First-principles data

DFT-HSE06 gives the (v_N + Si_Al) complex in w-aluminum nitride (charge +1, spin 1/2, about Cs symmetry, nucleus: Al with 4 N at 1.88 to 1.90 Å, 6.3 Å from the atom with the most spin, mean of 2 alike) (remark: the isotropic part lacks core polarization) a ²⁷Al isotropic hyperfine coupling constant of 11.3 MHz and a ²⁷Al anisotropic hyperfine constant b (A∥ = a + 2b) of 1.24 MHz.
DFT-HSE06 predicts that an O vacancy in the interfacial region of orthorhombic Hf0.5Zr0.5O2(100) on amorphous Al2O3 (0.8 Å into the orthorhombic Hf0.5Zr0.5O2 from interface 1, total charge 0, reaction: the O vacancy + H2 → 2 H on its cations) (remark: one path at one site in one model; the bonds that change differ from those named; a carrier stays in the bands, so the reacting atoms have another charge; not checked against measurements) has a barrier height for the reverse reaction of 0.66 eV.
transition-state theory on rev-vdW-DF2 with r2SCAN+rVV10's prefactor predicts that a single S adatom on bare wurtzite ZnO(10-10) (remark: the same calculation in r2SCAN+rVV10 missed its lab check on barriers; assumes that the spin changes freely along the path) has a jump rate per path along the easiest diffusion direction at 25 °C of 4.9e-09 s⁻¹, a jump rate per path along the easiest diffusion direction at 100 °C of 0.00010 s⁻¹, a jump rate per path along the easiest diffusion direction at 250 °C of 8.6 s⁻¹ and a jump rate per path along the easiest diffusion direction at 400 °C of 4700 s⁻¹.
DFT-r2SCAN predicts that an O atom (bonded to 1 In and 3 Zn; 2.75 Å from the defect) at interstitial H (charge -1; as H on metal; nearest metals Zn at 1.7 Å, In at 1.9 Å, In at 2.8 Å, Zn at 2.8 Å and Zn at 2.9 Å) in amorphous In-Zn oxide (In:Zn = 1:5) (remark: such values missed their lab check; a learned potential made the glass; usually not the lowest form at this charge) has a ¹⁷O quadrupole coupling constant (C_Q) of -3.02 MHz and an asymmetry ηQ of the quadrupole coupling tensor of 0.55.
DFT-PBEsol gives Ba:Hf0.5Zr0.5O2 in the antipolar Pbca phase, 3.12 cation% Ba, with compensating V_O on 1.56% of O sites (clamped to the polar phase's (001) plane at -3% biaxial strain, in its own lowest orientation, one quasi-random Zr16Hf15BaO63 cell) (remark: not checked against measurements) a shortest lattice parameter of the pseudocubic cell of 4.886 Å, an intermediate pseudocubic lattice parameter of 5.104 Å and a length of the longest pseudocubic cell edge of 5.302 Å.
BEEF-vdW on rev-vdW-DF2 geometries gives an ordered monolayer of the thiol C7H8S (R-SH → RS* + ½ H2, R = benzyl) on adsorbate-free Ag(111) surface (remark: this kind of calculation missed its lab check; without the metal adatoms that real thiolates bind) an optimal packing density among 3.47, 3.97 and 4.63 (lowest energy per molecule) of 3.97 molecules/nm².
r2SCAN molecular dynamics gives the recoil ejection of H from the surface of hydroxylated α-Al2O3(0001), with 15.3 bridging OH per nm² (kick along the outward normal to the H atom, which has 1 H-O bond to the surface and is outermost, 1.37 nm² cell at 0 K) (remark: not checked against measurements) a recoil energy threshold of 5.18 eV and a ratio of the recoil energy threshold to the removal energy with atoms held fixed of 1.03.
DFT-HSE06 predicts that Pb_Mg in magnesia (MgO) in Fm-3m (net spin 0 μB at charge +2 and 1 μB at charge +1) (remark: such values missed their lab check) has a Franck–Condon energy EFC in final charge state +2, from the ground-state geometry of initial charge state +1 of 1.40 eV, a Huang–Rhys factor in charge state +2, starting from the geometry of charge state +1 of 17, an energy of the effective phonon mode at charge +2, 1D configuration coordinate for the +2/+1 transition of 80 meV, a Franck–Condon energy EFC in final charge state +1, from the ground-state geometry of initial charge state +2 of 1.49 eV, a Huang–Rhys factor in charge state +1, starting from the geometry of charge state +2 of 18 and an energy of the effective phonon mode at charge +1, 1D configuration coordinate for the +2/+1 transition of 80 meV.